Simulation summary

| crystal | space group | theory | result |
|---|---|---|---|
| trigonal Hf6 N6 S2 Te1 | #162 | PBEsol | enthalpy of formation -1.7 eV/atom |
| hexagonal Ge1 Pt2 | #194 | r2SCAN | DOS near E_F (about ±0.2 eV) 0.440 states/eV per atom |